First-principles data

We ran r2SCAN+rVV10 on a bcc Cr(100)/rhombohedral InSe(0001) stack and found that its minimum interfacial distance is 2.49 Å and its dipole potential step across the interface is -1.49 eV.
When a hexagonal C(0001)/rhombohedral InGaZnO₄(112̄0) stack is calculated with r2SCAN+rVV10, the minimum interfacial distance is 3.02 Å and the dipole potential step across the interface is -0.46 eV.
We ran r2SCAN+rVV10 on a TaN(101̄1) [P6̄2m]/rhombohedral RbSmO₂(101̄4) stack and found that its minimum interfacial distance is 2.03 Å and its dipole potential step across the interface is 3.56 eV.
When a hexagonal Ti₂InN(101̄0)/stannite-type Cu₂CdSnTe₄(101) stack is calculated with r2SCAN+rVV10, the minimum interfacial distance is 2.53 Å and the dipole potential step across the interface is -0.99 eV.
We ran r2SCAN+rVV10 on a cubic ErSb(100)/ferroelectric orthorhombic HfO₂(100) stack and found that its minimum interfacial distance is 2.11 Å and its dipole potential step across the interface is -0.15 eV.
We ran r2SCAN+rVV10 on Pm-3m TbMg(110) on Pm-3m LaAlO3(110) and found that its minimum interfacial distance is 2.11 Å and its dipole potential step across the interface is 0.84 eV.
When a tetragonal Nb₃Si₂(111)/orthorhombic CuSbS₂(100) stack is calculated with r2SCAN+rVV10, the minimum interfacial distance is 2.19 Å and the dipole potential step across the interface is -0.80 eV.
We ran r2SCAN+rVV10 on a tetragonal Pd₄S(100)/tetragonal InGaP₂(112) [zincblende (110)] stack and found that its minimum interfacial distance is 2.24 Å and its dipole potential step across the interface is 0.47 eV.
When a cubic RuAl(100)/rhombohedral ZnSnO₃(112̄0) stack is calculated with r2SCAN+rVV10, the minimum interfacial distance is 1.96 Å and the dipole potential step across the interface is -1.53 eV.
When P-6m2 WC(10-10) on P41212 TeO2(101) is calculated with r2SCAN+rVV10, the minimum interfacial distance is 2.09 Å and the dipole potential step across the interface is 0.54 eV.
We ran r2SCAN+rVV10 on P63/mcm Hf5Al3N(0001) on C2/c PrNbO4(22-1) and found that its minimum interfacial distance is 1.96 Å and its dipole potential step across the interface is -0.07 eV.
We ran r2SCAN+rVV10 on Pnma PtGe(001) on I-42m Cu2CdSiTe4(103) and found that its minimum interfacial distance is 2.39 Å and its dipole potential step across the interface is -0.01 eV.
We ran r2SCAN+rVV10 on a MgCu2-type YPt₂(110)/rhombohedral LaAlO₃(101̄4) stack and found that its minimum interfacial distance is 2.14 Å and its dipole potential step across the interface is -0.05 eV.
When an orthorhombic SrBi₂Ta₂O₉(100)/cubic C(100) stack is calculated with r2SCAN+rVV10, the minimum interfacial distance is 1.23 Å.
When a hexagonal Hf₅Si₃(101̄0)/orthorhombic Pb₂OClF(010) stack is calculated with r2SCAN+rVV10, the minimum interfacial distance is 2.50 Å and the dipole potential step across the interface is -0.87 eV.
When I-42d MgSiAs2(001) on I-42d ZnSnP2(100), fit 3 is calculated with r2SCAN+rVV10, the minimum distance across the interface is 2.25 Å.
We ran r2SCAN+rVV10 on a monoclinic HfTe₃(001)/rhombohedral RbErO₂(0001) stack and found that its minimum interfacial distance is 3.73 Å and its dipole potential step across the interface is 3.52 eV.
When a cubic ThN(100)/HfO₂(010) [Pbca] stack is calculated with r2SCAN+rVV10, the minimum interfacial distance is 2.50 Å and the dipole potential step across the interface is -1.55 eV.
When Pmmn RuB2(110) on P21/c NdS2(100) is calculated with r2SCAN+rVV10, the minimum interfacial distance is 1.91 Å and the dipole potential step across the interface is 0.75 eV.
When a tetragonal Cu₂CdSnS₄(001)/cubic Cu₃VS₄(100) stack is calculated with r2SCAN+rVV10, the minimum interfacial distance is 2.26 Å.
We ran r2SCAN+rVV10 on P63/mmc Hf(10-11) on P21/c As2Se3(010) and found that its minimum interfacial distance is 2.57 Å and its dipole potential step across the interface is -0.70 eV.
When a cubic LaMg₂(111)/monoclinic V₂O₅(001) stack is calculated with r2SCAN+rVV10, the minimum interfacial distance is 1.98 Å and the dipole potential step across the interface is -4.06 eV.
When a cubic CoSi₂(110)/tetragonal AgInS₂(101) stack is calculated with r2SCAN+rVV10, the minimum interfacial distance is 2.26 Å and the dipole potential step across the interface is 0.17 eV.
When an α-Ti₃AlC₂(0001)/cuprite Cu₂O(111) stack is calculated with r2SCAN+rVV10, the minimum interfacial distance is 2.00 Å and the dipole potential step across the interface is 0.24 eV.